First-principles data

| formula | case | functional | remark | result |
|---|---|---|---|---|
| gas-phase oxidative addition Pt(acac)2 + CH4 → PtH(acac)2(CH3) | acac: acetylacetonate | r2SCAN-D4//ωB97X-D3(BJ) | the same calculation in ωB97M-V missed its lab check on transition metals' reaction enthalpies | reaction enthalpy at 298 K 43.5 kJ/mol |
| SiF4 + SiCl(CH3)3 → SiClF3 + SiF(CH3)3 (gas-phase ligand exchange) | - | PW6B95-D3(BJ)//ωB97X-D3(BJ) | not checked against measurements | reaction enthalpy at 298 K 14.7 kJ/mol |
| the gas-phase addition WOF4 + HF → W(OH)F5 | - | ωB97M-V//ωB97X-D3(BJ) | not checked against measurements | reaction enthalpy at 298 K -42.7 kJ/mol; Gibbs energy of reaction at 100 °C and 1 bar 2.1 kJ/mol; Gibbs energy of reaction at 200 °C and 1 bar 14.5 kJ/mol; Gibbs energy of reaction at 300 °C and 1 bar 26.7 kJ/mol; Gibbs energy of reaction at 400 °C and 1 bar 38.8 kJ/mol |
| gas-phase protolysis Mo((CH3)3CN)2(N(CH3)2)2 + CH3CH(CH3)OH → Mo(CH3CH(CH3)O)((CH3)3CN)2(N(CH3)2) + HN(CH3)2 | - | ωB97M-V//ωB97X-D3(BJ) | this method missed its lab check on transition metals' reaction enthalpies | reaction enthalpy at 298 K -34.4 kJ/mol; Gibbs energy of reaction at 100 °C and 1 bar -24.7 kJ/mol; Gibbs energy of reaction at 200 °C and 1 bar -22.0 kJ/mol; Gibbs energy of reaction at 300 °C and 1 bar -19.3 kJ/mol; Gibbs energy of reaction at 400 °C and 1 bar -16.5 kJ/mol |
| the gas-phase reaction cyclo[CH2CH2CHCHCHCHCHCH] → cyclo[CH2CHCHCHCHCHCHCH] + H | - | CCSD(T)//PBE0-D3(BJ) | - | reaction enthalpy at 298 K 248.2 kJ/mol |
| gas-phase protolytic ligand exchange between IrCl3 and HN(CH3)2 forming Ir(N(CH3)2)Cl2 and HCl | - | CCSD(T)//ωB97X-D3(BJ) | the same calculation in ωB97M-V missed its lab check on transition metals' reaction enthalpies; strong spin-orbit coupling is left out | reaction enthalpy at 298 K -95.0 kJ/mol |
| gas-phase protolytic ligand exchange between YCl3 and (CH3)3CNH2 forming Y((CH3)3CNH)Cl2 and HCl | - | PBE0-D3(BJ)//ωB97X-D3(BJ) | the same calculation in ωB97M-V missed its lab check on transition metals' reaction enthalpies | reaction enthalpy at 298 K 110.0 kJ/mol |
| vapor-phase SiCl2 insertion into a bond of SiH(CH3)3 producing CH3SiH(CH3)SiCl2CH3 | - | r2SCAN-D4//ωB97X-D3(BJ) | - | reaction enthalpy at 298 K -168.0 kJ/mol |